Computed values

LaY3Te4O4 [C2, monoclinic] by r2SCAN => average nearest-neighbor distance around La (CN = 4) 2.470 Å, average nearest-neighbor distance around Y (CN = 4) 2.356 Å
La2YGa3N6 [C2] by HSE06 => average nearest-neighbor distance around La (CN = 4) 2.485 Å, average nearest-neighbor distance around Y (CN = 4) 2.339 Å
SrLaO4 [C2/m] by PBEsol => average nearest-neighbor distance around La (CN = 4) 2.329 Å
LaY3Cu4S4Te4 [P1] by HSE06 => average nearest-neighbor distance around La (CN = 4) 2.924 Å